Simulation summary

Crystal, Space group, Functional, Result
intermetallic K2AgBi, "Cmcm, orthorhombic", r2SCAN, magnetization M 0.00 μB per atom
orthorhombic sodium perchlorate, -, HSE06, computed direct gap E_g^dir 8.23 eV
Zn2MnPI3, Pmmn, r2SCAN, computed direct gap E_g^dir 1.46 eV
Cu2CdO4 (copper cadmium oxide), "Fd-3m, cubic", r²SCAN+rVV10, ΔE_f -0.83 eV atom⁻¹